Calculated properties

Zr2Fe3Al in P63/mmc, hexagonal
functional: r2SCAN + spin-orbit coupling
MAE/V: 0.38 MJ/m³
magnetic anisotropy energy (MAE): 0.073 meV per magnetic atom